Simulation summary

r2SCAN predicts that Pd2AgAu (space group R3m) has a N(EF) of 0.70 per eV per atom. r2SCAN gives Sc6MnBi2 (space group P-62m) a size of the spin moment per scandium atom with spin-orbit interaction included of 0.45 μ_B, a size of the spin moment per manganese atom with spin-orbit interaction included of 3.50 μ_B and a net spin moment μS from a spin-orbit calculation of 1.19 μB per formula unit.